1. hcp Co, vacancy (V<sub>Co</sub>): RPBE change in total magnetic moment due to the defect -1.0 μB
2. fcc Ni, vacancy (V<sub>Ni</sub>), most stable configuration on the diffusion path: RPBE change in total magnetic moment due to the defect -0.6 μB